| Compound | Symmetry | System | Functional | Result |
|---|---|---|---|---|
| ordered Mg0.5Hg0.5S | R3m | - | GLLB-SC | calculated bandgap 1.8 eV |
| ordered W0.5Mo0.5S0.25Te1.75 | Cm | - | rev-vdW-DF2 | ΔH_f -0.2 eV atom⁻¹ |
| SnPtSe4 | P-3m1 | - | r²SCAN | density of electronic states g(E) within roughly 0.2 eV on either side of the Fermi level 0.109 states/eV per atom |
| Mg2ZnHgSTe3 | Pmm2 | +1% biaxial strain in the (001) plane | GLLB-SC | calculated bandgap 1.4 eV |